Computed values

When Zn4SnSiO8 [F-43m] is calculated with DFT-PBEsol (remark: doubtful), the direction-averaged hole mass m_h (harmonic mean) is 2.319 m₀. When Sc5AlIn2N8 [P2] (-0.75% isotropic strain within the (001) plane) is calculated with SevenNet-0 (machine-learned potential), the E_strain is 1.628 meV/atom and the avg. in-plane stress (+ = tension) is -3.061 GPa. We ran PBE+D3(BJ) on AlB3As4 [Imm2] and found that its atomic volume is 19.0 Å3/atom. When YNbFe4 [F-43m] is calculated with DFT-PBE, the magnetization M is 0.96 Bohr magnetons per atom. We ran vdW-DF-C09 on BiFeO3 (bismuth iron oxide) [R3m] (remark: doubtful: it includes the strain energy of another functional's geometry) and found that its formation energy is -1.35 eV/atom. When Zn3S2Se [C222] (+1.2% uniaxial strain along [010]) is calculated with DFT-PBE, the atomic volume is 19.3 Å3/atom. We ran PET-MAD-S 1.6 (machine-learned potential) on Sc3AlN4 [P21/m] (-2.4% isotropic strain within the (001) plane) and found that its E_strain is 20.63 meV/atom and its avg. in-plane stress (+ = tension) is -13.62 GPa. When TiZrO4 [P-4m2] is calculated with DFT-PBEsol, the ρ_calc is 5.403 g/cm^3, the mean nearest-neighbor separation is 1.986 angstrom, the cell parameter a is 3.483 angstrom, the cell parameter along the c axis is 5.146 angstrom and the average nearest-neighbor distance at the 4-coordinate Ti site is 1.957 angstrom. In the lab, TiZrO4 (orthorhombic, Pbcn) shows a density of 5.15 g/cm³ (theoretical density from unit cell). We ran DFT-PBE on Sn3SiO8 [Pmmm] (+1% isotropic strain within the (010) plane) and found that its direction-averaged hole mass m_h (harmonic mean) is 1.987 m₀, its E_strain is 3.312 meV/atom and its avg. in-plane stress (+ = tension) is 4.521 GPa. We ran rev-vdW-DF2 on AlBNAs [P3m1] (with the lattice vectors of AlBNP) (remark: doubtful) and found that its DOS near E_F (about ±0.2 eV) is 0.217 states/eV per atom. We ran DFT-PBE on Hf2ZrTiN4 [Pmm2] (+2% isotropic strain within the (001) plane) and found that its DOS near E_F (about ±0.2 eV) is 0.377 states/eV per atom, its E_strain is 13.68 meV/atom and its avg. in-plane stress (+ = tension) is 9.582 GPa. We ran DFT-PBE on TaNb2 [Fmmm] and found that its cell parameter a is 3.311 angstrom, its b-axis lattice constant is 4.697 angstrom, its cell parameter along the c axis is 14.06 angstrom, its ρ_calc is 11.14 g/cm^3, its mean nearest-neighbor separation is 2.868 angstrom and its smallest first-neighbour distance of niobium is 2.868 angstrom.